First-principles data

Compound, Symmetry, Method, Result
In3AlO6, R-3, DFT (r2SCAN), 2p-projected electron count per O site in the occupied bands 5.0; centre of gravity of the occupied O 2p states with respect to the top of the valence band -2.12 eV
hexagonal Ru6MoW, #187, DFT (r2SCAN), 5d-projected electron count per W site in the occupied bands 4.8; DOS-weighted average of E − EF over occupied W 5d states -2.89 eV; 4d-projected electron count per Mo site in the occupied bands 5.1; DOS-weighted average of E − EF over occupied Mo 4d states -2.75 eV; 4d-projected electron count per Ru site in the occupied bands 7.2; DOS-weighted average of E − EF over occupied Ru 4d states -2.85 eV
cubic In12RuLa4, #229, DFT (r2SCAN), 5s-projected electron count per In site in the occupied bands 1.1; DOS-weighted average of E − EF over occupied In 5s states -5.25 eV; 5p-projected electron count per In site in the occupied bands 1.8; DOS-weighted average of E − EF over occupied In 5p states -2.49 eV
orthorhombic CuLaBaSe3, #63, r²SCAN+rVV10, 5p-projected electron count per Ba site in the occupied bands 6.0; centre of gravity of the occupied Ba 5p states with respect to the top of the valence band -12.87 eV; 5d-projected electron count per La site in the occupied bands 1.9; 4f-projected electron count per La site in the occupied bands 0.2; centre of gravity of the occupied La 4f states with respect to the top of the valence band -1.34 eV; 3d-projected electron count per Cu site in the occupied bands 9.8
tetragonal Au4Pd2Pu, #139, DFT (r2SCAN), 6d-projected electron count per Pu site in the occupied bands 2.4; DOS-weighted average of E − EF over occupied Pu 6d states -3.85 eV; 5f-projected electron count per Pu site in the occupied bands 5.4; DOS-weighted average of E − EF over occupied Pu 5f states -1.20 eV; 4d-projected electron count per Pd site in the occupied bands 9.4; DOS-weighted average of E − EF over occupied Pd 4d states -2.44 eV
monoclinic C13H15FN2O2, #15, r²SCAN+rVV10, 2p-projected electron count per C site in the occupied bands 2.7; centre of gravity of the occupied C 2p states with respect to the top of the valence band -5.06 eV; 1s-projected electron count per H site in the occupied bands 0.6; centre of gravity of the occupied H 1s states with respect to the top of the valence band -6.49 eV; 2p-projected electron count per O site in the occupied bands 5.0; centre of gravity of the occupied O 2p states with respect to the top of the valence band -4.01 eV
monoclinic AuAgNa4As2, #12, DFT (r2SCAN), 4p-projected electron count per As site in the occupied bands 4.4; centre of gravity of the occupied As 4p states with respect to the top of the valence band -1.71 eV
triclinic C14H14IN3, #2, r²SCAN+rVV10, 2p-projected electron count per C site in the occupied bands 2.7; centre of gravity of the occupied C 2p states with respect to the top of the valence band -5.47 eV; 1s-projected electron count per H site in the occupied bands 0.6; centre of gravity of the occupied H 1s states with respect to the top of the valence band -6.05 eV; 2p-projected electron count per N site in the occupied bands 3.0; centre of gravity of the occupied N 2p states with respect to the top of the valence band -5.24 eV
orthorhombic Ni6Y5, #65, DFT (r2SCAN), 4d-projected electron count per Y site in the occupied bands 2.1; DOS-weighted average of E − EF over occupied Y 4d states -2.14 eV; 3d-projected electron count per Ni site in the occupied bands 8.9; DOS-weighted average of E − EF over occupied Ni 3d states -1.95 eV
orthorhombic CrSrBa2N4, #59, DFT (r2SCAN), 5p-projected electron count per Ba site in the occupied bands 5.9; centre of gravity of the occupied Ba 5p states with respect to the top of the valence band -12.25 eV; 3d-projected electron count per Cr site in the occupied bands 4.3; centre of gravity of the occupied Cr 3d states with respect to the top of the valence band -3.33 eV; 2p-projected electron count per N site in the occupied bands 4.3; centre of gravity of the occupied N 2p states with respect to the top of the valence band -2.11 eV
cubic Au3Y, #223, DFT (r2SCAN), 4d-projected electron count per Y site in the occupied bands 2.3; DOS-weighted average of E − EF over occupied Y 4d states -3.33 eV; 5d-projected electron count per Au site in the occupied bands 9.6; DOS-weighted average of E − EF over occupied Au 5d states -4.90 eV
orthorhombic ScLa3Ge2, #71, DFT (r2SCAN), 4s-projected electron count per Ge site in the occupied bands 1.4; DOS-weighted average of E − EF over occupied Ge 4s states -7.90 eV; 4p-projected electron count per Ge site in the occupied bands 3.1; DOS-weighted average of E − EF over occupied Ge 4p states -1.74 eV
monoclinic Au2RhLa6C, #14, DFT (r2SCAN), 5d-projected electron count per La site in the occupied bands 2.1; DOS-weighted average of E − EF over occupied La 5d states -1.84 eV; 4f-projected electron count per La site in the occupied bands 0.2; DOS-weighted average of E − EF over occupied La 4f states -1.76 eV; 4d-projected electron count per Rh site in the occupied bands 8.3; DOS-weighted average of E − EF over occupied Rh 4d states -2.80 eV
KNa2LiFe2Ti2Si8O24, Cc, r²SCAN+U, 3p-projected electron count per K site in the occupied bands 6.0; centre of gravity of the occupied K 3p states with respect to the top of the valence band -13.47 eV; 3d-projected electron count per Fe site in the occupied bands 6.2; centre of gravity of the occupied Fe 3d states with respect to the top of the valence band -3.30 eV; 3d-projected electron count per Ti site in the occupied bands 1.9; centre of gravity of the occupied Ti 3d states with respect to the top of the valence band -4.92 eV
monoclinic Sn2Ni2Sr2N, #12, DFT (r2SCAN), 3d-projected electron count per Ni site in the occupied bands 8.8; DOS-weighted average of E − EF over occupied Ni 3d states -2.27 eV; 5s-projected electron count per Sn site in the occupied bands 1.6; DOS-weighted average of E − EF over occupied Sn 5s states -7.51 eV; 5p-projected electron count per Sn site in the occupied bands 3.2; DOS-weighted average of E − EF over occupied Sn 5p states -2.57 eV
tetragonal Ga2Ir3Mg, #123, DFT (r2SCAN), 5d-projected electron count per Ir site in the occupied bands 8.2; DOS-weighted average of E − EF over occupied Ir 5d states -2.90 eV; 4s-projected electron count per Ga site in the occupied bands 1.0; DOS-weighted average of E − EF over occupied Ga 4s states -8.17 eV; 4p-projected electron count per Ga site in the occupied bands 2.2; DOS-weighted average of E − EF over occupied Ga 4p states -4.90 eV
Ti3In, Pm-3n, DFT (r2SCAN), 3d-projected electron count per Ti site in the occupied bands 2.9; DOS-weighted average of E − EF over occupied Ti 3d states -1.23 eV; 5s-projected electron count per In site in the occupied bands 1.2; DOS-weighted average of E − EF over occupied In 5s states -6.43 eV; 5p-projected electron count per In site in the occupied bands 2.9; DOS-weighted average of E − EF over occupied In 5p states -2.45 eV
triclinic C7H6ClNO2, #2, r²SCAN+rVV10, 2p-projected electron count per C site in the occupied bands 2.6; centre of gravity of the occupied C 2p states with respect to the top of the valence band -4.63 eV; 1s-projected electron count per H site in the occupied bands 0.7; centre of gravity of the occupied H 1s states with respect to the top of the valence band -4.95 eV; 2p-projected electron count per O site in the occupied bands 4.4; centre of gravity of the occupied O 2p states with respect to the top of the valence band -3.20 eV
rhombohedral Al8MoHf3, #160, DFT (r2SCAN), 5d-projected electron count per Hf site in the occupied bands 3.2; DOS-weighted average of E − EF over occupied Hf 5d states -2.30 eV; 4d-projected electron count per Mo site in the occupied bands 5.5; DOS-weighted average of E − EF over occupied Mo 4d states -2.14 eV; 3p-projected electron count per Al site in the occupied bands 2.3; DOS-weighted average of E − EF over occupied Al 3p states -4.41 eV
tetragonal SnGa5Mg4, #123, DFT (r2SCAN), 4s-projected electron count per Ga site in the occupied bands 1.5; DOS-weighted average of E − EF over occupied Ga 4s states -5.79 eV; 4p-projected electron count per Ga site in the occupied bands 2.6; DOS-weighted average of E − EF over occupied Ga 4p states -3.18 eV; 5s-projected electron count per Sn site in the occupied bands 1.5; DOS-weighted average of E − EF over occupied Sn 5s states -6.47 eV
orthorhombic AlY2Ge, #38, DFT (r2SCAN), 4d-projected electron count per Y site in the occupied bands 2.0; DOS-weighted average of E − EF over occupied Y 4d states -1.70 eV; 3p-projected electron count per Al site in the occupied bands 2.3; DOS-weighted average of E − EF over occupied Al 3p states -2.19 eV; 4s-projected electron count per Ge site in the occupied bands 1.3; DOS-weighted average of E − EF over occupied Ge 4s states -8.76 eV
tetragonal In2AuPd2Mg5, #127, DFT (r2SCAN), 4d-projected electron count per Pd site in the occupied bands 9.7; DOS-weighted average of E − EF over occupied Pd 4d states -3.34 eV; 5d-projected electron count per Au site in the occupied bands 9.8; DOS-weighted average of E − EF over occupied Au 5d states -5.32 eV; 5s-projected electron count per In site in the occupied bands 1.5; DOS-weighted average of E − EF over occupied In 5s states -5.19 eV
trigonal ScY3C2S2, #156, DFT (r2SCAN), 4d-projected electron count per Y site in the occupied bands 1.9; 3d-projected electron count per Sc site in the occupied bands 1.6; 2p-projected electron count per C site in the occupied bands 3.5; centre of gravity of the occupied C 2p states with respect to the top of the valence band -1.11 eV; 3p-projected electron count per S site in the occupied bands 4.8; centre of gravity of the occupied S 3p states with respect to the top of the valence band -3.46 eV
K4Y3BiSe8, R-3m, r²SCAN+rVV10, 3p-projected electron count per K site in the occupied bands 6.0; centre of gravity of the occupied K 3p states with respect to the top of the valence band -13.08 eV; 4d-projected electron count per Y site in the occupied bands 1.7; 6s-projected electron count per Bi site in the occupied bands 2.0; centre of gravity of the occupied Bi 6s states with respect to the top of the valence band -9.57 eV; 6p-projected electron count per Bi site in the occupied bands 2.2